Al (aluminium) (Fm-3m), Ti dissolved by r²SCAN (remark: this method missed its lab check on differences between solutes) → activation energy for vacancy-mediated diffusion at equilibrium, referenced to the most stable site 2.35 eV
amorphous Ga-Zn oxide (Ga:Zn = 1:2), O atom (bonded to 1 Ga and 3 Zn; 3.27 Å from the defect) at interstitial H (charge -1; as a hydroxyl; nearest metals Zn at 2.4 Å, Ga at 2.6 Å, Zn at 2.6 Å, Ga at 2.6 Å and Zn at 3.0 Å) by r²SCAN (remark: such values missed their lab check; a learned potential made the glass; metals trap two of the electrons, and in HSE06 such forms are almost never as stable as charge +1) → ¹⁷O NMR quadrupolar coupling parameter C_Q 2.09 MHz, asymmetry ηQ of the quadrupole coupling tensor 0.60
monoclinic HfO2(001) sandwiched between Ti3AlC(001) electrodes, C atom (bonded to 6 Ti at 2.02 to 2.10 Å; 2.9 Å from the defect's centre; 2.0 Å into the electrode from the electrode's other outer plane) at interstitial H (4.1 Å into the electrode from the electrode's outer plane) in a stack by LAK ΔSCF on r2SCAN geometries (remark: atoms' shifts narrowly missed their lab check; one small model of the interface; the stack's own moments are left out) → C 1s CEBE (zero at EF, scale calibrated to one measured line) 282.05 eV, C 1s XPS chemical shift from the mean line of the electrode interior in the defect-free stack 0.04 eV
monoclinic gallia, pair made of an oxygen interstitial and germanium at the gallium position, charge 0, spin 1/2, on the Ga site with 4 O at a mean 1.84 Å, about C1 symmetry, nucleus: Ga with 6 O at 1.94 to 2.10 Å, 2.9 Å from the atom with the most spin by PBEsol on HSE06 geometries (remark: this charge is never the stable one) → ⁶⁹Ga quadrupolar coupling constant CQ 11.8 MHz, spin density integrated over the atom's Voronoi cell -0.003 electrons
reaction Si(OH)2(CH3)(OSiH3) + S(O)2(OH)(OOH) → Si(OH)2(OCH3)(OSiH3) + H2SO4 in aqueous solution, 1 M undissociated species in pure water, implicit solvent only by r2SCAN-D4/SMD//B3LYP-D4 (remark: checked against only a few measurements) → free energy of reaction ΔGr (T = 25 °C) -338.0 kJ/mol
zinc-blende gallium monoarsenide (F-43m), pair made of selenium at the arsenic position and copper at the gallium position, charge -1, atom: Se with 1 Cu at 2.46 Å and 3 Ga at 2.50 Å, part of the defect by r2SCAN ΔSCF (remark: such values missed their lab check, which had only other elements; one k-point can split like atoms by about 0.3 eV) → Se 3d core-level binding energy shift relative to substitutional Se on the As site in charge state +1 -0.70 eV, Se 3d BE shift due to initial-state effects, relative to the Se-on-As defect at q = +1 -0.75 eV, Se 3d XPS shift due to final-state effects (referenced to selenium substituting for arsenic in the +1 charge state) 0.05 eV
4H-carborundum (P63mc), pair made of the silicon vacancy and nitrogen at the carbon position, hexagonal C site plus cubic (k) Si site, M(q = -1) = 2 μ_B, M(q = -2) = 1 μ_B by HSE (remark: such energies were too low in their lab check) → vertical photoluminescence energy for electron capture at charge -1 0.51 eV, Franck-Condon photoionization energy for electron release from charge -2 1.16 eV, vertical photoluminescence energy for hole capture at charge -2 1.98 eV, E_abs for hole photoemission to the valence band from q = -1 (vertical) 2.63 eV
pristine (0001) facet of Ti, ordered monolayer of the phosphonic acid C12H27O3P (R-PO(OH)2 → RPO3H* + ½ H2, R = dodecyl), grafting density 3.37 molecules/nm², 1 per simulation cell by r2SCAN+rVV10 on rev-vdW-DF2 geometries (remark: this kind of calculation missed its lab check; r2SCAN+rVV10's magnetism here may be an artefact; such changes were mostly too negative; without spin, though the layer may be magnetic) → work function shift ΔΦ on coating -2.12 eV
gaseous dimethyl ether (Me2O), O atom (bonded to 2 C), free molecule by CCSD(T) with a fixed core hole on r2SCAN+rVV10 geometries → O 1s BE shift from O with 2 bonded H neighbors in H2O vapor -1.25 eV
Na-Al co-doped wurtzite ZnO with 25% Na and 25% Al on the cation sites, unstressed, disorder represented by a single Zn24Na12Al12O48 quasirandom cell by GGA-PBEsol (remark: not checked against measurements) → basal-plane static dielectric constant at fixed strain 9.13, static dielectric constant along c at fixed strain 9.49
the reaction N2H4* → NH2NH* + H* on Ir(111) precovered with 7.8 Cl per nm², 1.03 nm² cell by rev-vdW-DF2 (remark: this method missed its lab check on clean surfaces' barriers; the barrier may be too high, as the path starts above the reactants' lowest state; the layer rearranges into a higher form than its reference, and a lower one may exist; the search may have missed a lower arrangement of the layer) → reverse activation energy relative to the separately adsorbed products 0.86 eV, coverage-induced shift of the transition-state energy from its clean-surface value, both relative to the gas phase 0.50 eV
bilayer of H-MoSeTe (Se-Mo-Te from the bottom) on H-MoSeTe (Te-Mo-Se from the bottom) in AbA CbC stacking, stacking order: bottom → top, anions: uppercase by rev-vdW-DF2 with spin-orbit coupling (remark: not checked against measurements) → Γ-point valence band edge referenced to the upper vacuum level -4.346 eV, proportion of the valence-band-edge state localised in layer 1 from the bottom 50 %, proportion of the valence-band-edge state localised in layer 2 from the bottom 50 %, CBM energy at 0.58 of the distance from Γ to K, referenced to the top-surface vacuum level -3.736 eV, layer 1 contribution to the CBM (layers counted from the bottom) 50 %, layer 2 contribution to the CBM (layers counted from the bottom) 50 %
gas-phase oxidative addition Pt(CH3)2(cod) + CH3CH2I → Pt(C2H5)(CH3)2(cod)I, cod: 1,5-cyclooctadiene by ωB97M-V//ωB97X-D3(BJ) → quantum tunnelling correction factor at 100 °C from the Eckart model for the highest transition state 1.1, quantum tunnelling correction factor at 200 °C from the Eckart model for the highest transition state 1, quantum tunnelling correction factor at 300 °C from the Eckart model for the highest transition state 1, quantum tunnelling correction factor at 400 °C from the Eckart model for the highest transition state 1
V_As near the interface of coherently strained In0.5Al0.5As on In0.5Ga0.5As(001), 2.2 Å into In0.5Al0.5As from interface 1, local environment 2 Al + 2 In by TASK (remark: one site in one model; one charge is only metastable; includes a wider rearrangement of the stack; the same calculation in HSE06 missed its lab check) → E(-1/-2) − EV, with EV of In0.5Ga0.5As 1.37 eV
Re at the Cu/TiN coincidence phase boundary with (111) planes facing each other and Ti-terminated TiN, site of lowest segregation energy, one solute atom per 0.66 nm², near-coincidence match of 4:3 surface cells, in-plane rotation 30°, misfit accommodated by straining TiN -2.4% and -2.4% by r²SCAN (remark: an idealized interface, with no sites tried inside the TiN) → distance between the rhenium solute and its closest titanium neighbor 2.41 Å, distance between the rhenium solute and its closest copper neighbor 2.48 Å, net atomic charge of the Re solute (Bader) -0.61 e, Voronoi volume of the Re solute 12.9 Å^3
the reaction Ni(CH2CHCH2)2* → Ni(CH2CHCH2)(CH2CHCH)* + H* on Si-terminated NiSi2(111) precovered with 5.2 I per nm², 1.15 nm² cell by harmonic transition-state theory on optB88-vdW//rev-vdW-DF2 (remark: the same calculation in rev-vdW-DF2 missed its lab check on clean surfaces' barriers; may be too fast, as any rise to the separated fragments isn't counted) → log10 k_fwd (s⁻¹) at 200 °C 4.1, log10 k_fwd (s⁻¹) at 300 °C 5.7, log10 k_fwd (s⁻¹) at 400 °C 6.8, log10 of the reactive sticking probability at 300 °C, assuming no blocking by the layer 0.0
decomposition of chemisorbed or physisorbed RuHF4 to surface-bound RuF4 and H on Al/Ru-terminated RuAl(110) by harmonic transition-state theory on r2SCAN+rVV10//rev-vdW-DF2 (remark: the same calculation in rev-vdW-DF2 missed its lab check on barriers; the energy of spin polarization is rev-vdW-DF2's; the slab's lower magnetic state isn't used) → lg(k_rev/s⁻¹) at 300 °C, site-normalised, unit coverages 6.0
amorphous mixed oxide of indium, gallium and zinc in the atomic proportions 1:4:1, O atom (neighbours Ga at 1.85 Å (which has 5 O), Ga at 1.86 Å (4 O), Zn at 2.05 Å (5 O), Ga at 2.07 Å (6 O)), quenched sample no. 7, free of defects, convolved with a 1 eV broadening function, energies calibrated on the observed peak of ZnO by r2SCAN with half a core hole (remark: such values missed their lab check; a learned potential made the glass) → oxygen K-edge photoabsorption onset (defined by σ reaching 0.25 Mb) 533.43 eV, O K-edge XAS centroid (528–548 eV) 539.85 eV, energy position of peak 1 of 5 in the O K-edge X-ray absorption near-edge structure 535.2 eV, energy position of oxygen K-edge XANES peak 2 of 5 537.3 eV, position of the 3rd of 5 oxygen K-edge X-ray absorption peaks 541.5 eV, E_peak (O K-edge XAS, peak 4 of 5) 543.4 eV
amorphous Ta2O5 with 4.7 OH groups/nm², Zr atom (in C4H14N2OZr; bonded to O and 2 N, and to 3 O of the surface) of the adsorbed product of the step O-Zr(NMe2)3* + H2O → O-Zr(NMe2)2(OH)* + HNMe2 (earlier: Zr(NMe2)4 binds at O-H and loses NMe2 as HNMe2), at a coverage of 0.79/nm² by HSE06 ΔSCF on r2SCAN+rVV10 geometries (remark: its lab check passed, but had no case like this; one small patch, and a learned potential made the glass; the surface is metastable, as it has a lower form; one NMe2 had taken a further hydrogen beforehand, which the equation doesn't show; its calibration, in a metal, may not carry over; the product may have lower forms; less sure for a transition metal in a compound) → binding energy Eb of the zirconium 3d5/2 level with respect to the vacuum level of the surface without adsorbates (calibrated to one measured line) 186.53 eV
gas-phase dissociation Te(NH2)(NEt2)⁻ → Te(NEt2)⁻ + NH2 by ωB97M-V//ωB97X-D3(BJ) (remark: not checked against measurements) → ΔE_diss(0 K) 0.85 eV
O vacancy close to the o-Hf0.5Zr0.5O2(100)/a-Al2O3 heterointerface, 5.1 Å into the amorphous Al2O3 from interface 1, at a site bonded to 3 Al, Fermi level at the VBM of orthorhombic Hf0.5Zr0.5O2, against O2 molecules by HISS (remark: one site in one model; a nearby site is lower; a lower state of another sort isn't counted; a lower structure may be missing; not checked against measurements) → formation energy, charge state +2 -3.32 eV
Mn(SiH3)(CO)4⁻ formation through loss of neutral CO in DEA to gaseous Mn(SiH3)(CO)5 by PBE0-D3(BJ)//ωB97X-D3(BJ) (remark: not checked against measurements) → thermodynamic threshold (T = 0 K) -0.68 eV
amorphous mixed oxide of indium, gallium and zinc in the atomic proportions 2:1:2, O atom (bonded to 3 In; to 3 In and 1 Zn without the defect; 3.95 Å from the defect) at an O vacancy (charge +2; the missing O was bonded to 3 In; nearest metals In at 2.3 Å, In at 2.4 Å, In at 2.5 Å, Zn at 3.2 Å and In at 3.4 Å) by HSE06 on r2SCAN geometries (remark: such values missed their lab check; a learned potential made the glass; includes a lasting rearrangement of the glass) → ¹⁷O NMR quadrupolar coupling parameter C_Q 3.57 MHz
Hf0.5Zr0.5O2:Se in the polar Pca21 orthorhombic phase, 6.25% anion-site substitution, unstressed, disorder represented by a single Hf16Zr16O60Se4 quasirandom cell by r2SCAN+rVV10 → cell volume normalized per cation site 34.98 Å^3, average anion off-centering along the polar direction, relative to the fluorite sites 0.382 Å